Simulation summary

Ti2CN in R-3m, neutral missing carbon atom, periodic cell with 28 atoms by LDA → mean outward shift of the defect site's first shell of neighbours 0.102 Å, largest shift of a host atom 0.105 Å
monoclinic tungstic oxide in P21/c, neutral missing tungsten atom (site 1 of 2), periodic cell with 32 atoms by PBEsol → mean outward shift of the defect site's first shell of neighbours -0.348 Å, largest shift of a host atom 1.803 Å